DFT results

GGA-PBE gives InGaAs2 (P3m1) (-1% biaxial strain in the (10-10) plane) a unit cell dimension c of 6.877 angstrom, a mass density of 5.271 g/cm^3, an average nearest-neighbour interatomic distance of 2.528 angstrom, a minimum distance from In to its nearest neighbors of 2.615 angstrom, a longest In–neighbour distance in the first coordination sphere of 2.661 angstrom and a strain along the (10-10) plane normal of 0.711 %.

GW (G0W0@PBE) gives tetragonal HfTiO4 (hafnium titanate) (P4/nbm) a calculated E_gap of 4.8 eV. In the lab, HfTiO4 (orthorhombic, Pbcn) shows an optical gap of 3.42 eV (film, as deposited, indirect allowed transition, XPS Hf:Ti 0.48:0.52, optical absorption).